Calculated properties

According to r2SCAN meta-GGA, the Hf_Ti defect in D022 TiAl₃ (1/9 substitution) has a density of states within about 0.4 eV of the Fermi level of 0.399 states/eV per atom.
According to DFT (PBE), the Mg_Bi defect in BiRuO₃ (space group R3c) (1/6 substitution) has a density of states within about 0.4 eV of the Fermi level of 0.690 states/eV per atom.
At the DFT (PBEsol) level, the Ag_Ru defect in RuCuAl₄ (space group I422) (1/4 substitution) shows a density of states within about 0.4 eV of the Fermi level of 0.443 states/eV per atom.
At the DFT-LDA level, the neutral Si_Ni defect in CoNiSi₄ (space group P4/mmm) (24-site supercell) shows a density of states within about 0.4 eV of the Fermi level of 0.264 states/eV per atom.
According to r2SCAN meta-GGA, the Ge_B defect (site 3 of 5) in B₅AlSb₆ (space group P3m1) (1/20 substitution) (remark: doubtful) has a density of states within about 0.4 eV of the Fermi level of 0.126 states/eV per atom.
According to r2SCAN meta-GGA, the Bi_Ge defect in YAl₂Ge₂ (space group P3̄m1) (1/12 substitution) has a density of states within about 0.4 eV of the Fermi level of 0.311 states/eV per atom.
At the r2SCAN meta-GGA level, Rh3Pb2S2 (space group R-3m) shows a density of states within about 0.4 eV of the Fermi level of 0.493 states/eV per atom.
At the DFT (PBEsol) level, the B_N defect (site 1 of 3) in Hf₅ZrN₆ (space group P6̄m2) (B doping level: 16.7%) shows a density of states within about 0.4 eV of the Fermi level of 0.349 states/eV per atom.
According to PBE+D3(BJ), the As_S defect (next to 3 Nb) in NbWS₂Se₂ (space group P3m1) (1/8 substitution) has a density of states within about 0.4 eV of the Fermi level of 0.416 states/eV per atom.
At the DFT (PBE) level, Sn substituting for Nb in TiNbRu4Al2 (space group R-3m) (1 in 4) shows a density of states within about 0.4 eV of the Fermi level of 0.490 states/eV per atom.
According to DFT-LDA, Nb₂WVO₈ (space group P2/m) (remark: doubtful: the cell's symmetry or starting geometry may have kept it from a lower structure) has a density of states within about 0.4 eV of the Fermi level of 0.508 states/eV per atom, a spin polarisation near the Fermi level of 21.89 % and a largest spin moment on one atom of 0.976 μB.
According to DFT (PBEsol), Pd substituting for Ir in LiIrGa2 (space group I4/mmm) (under +1.5% of biaxial strain in the (001) plane, 12.5% Pd) has a density of states within about 0.4 eV of the Fermi level of 0.375 states/eV per atom.